{"compound": "monoclinic La₂FeVO₆", "space_group": "C2/m", "method": "r2SCAN+U", "magnetization M [μ_B/atom]": 0.30}
{"compound": "MnCoRu6", "space_group": "Pmm2", "method": "r²SCAN", "magnetization M [μ_B/atom]": 0.00}
{"compound": "trigonal Sc₂Sn₃N₄", "space_group": "P3̄m1", "method": "r2SCAN+rVV10", "magnetization M [μ_B/atom]": 0.00}
{"compound": "monoclinic In₂CrTe₆", "space_group": "C2/m", "method": "r2SCAN+rVV10", "magnetization M [μ_B/atom]": 0.44}